formula & space group & case & expt. & functional & transverse sound velocity v$_t$ of the polycrystalline aggregate [km/s] & Θ$_D$ (elastic) [K] \\
\hline
YSc3Ni4Bi4 & P-43m & - & - & PBEsol & 2.558 & 310.8 \\
BaPbW$_2$O$_8$ & I$\bar{4}$ & - & - & PET-OMAD-S (machine-learned potential) & 1.728 & 231.0 \\
ScGaAl2N4 & P4mm & -1% uniaxial strain along [001] & - & PBEsol & 5.915 & 922.5 \\
Ti$_6$AlInC$_2$ & Fm$\bar{3}$m & - & - & PET-MAD-S 1.6 (machine-learned potential) & 3.790 & 512.7 \\
chalcopyrite Ga$_{0.5}$Al$_{0.5}$As & - & - & - & PBEsol & 3.029 & 353.2 \\
GaBAsSb & R3m & +1.6% (0001) biaxial strain & - & PBEsol & 3.183 & 380.3 \\
AlWC$_2$ & P$\bar{6}$m2 & - & - & PBEsol & 3.445 & 509.7 \\
B1 ZnO & - & - & ZnO (wurtzite, P63mc): transverse speed of sound 2945 m/s, or 2.945 km/s, Debye temperature 400 K (300 K) & PBEsol & 3.162 & 495.2 \\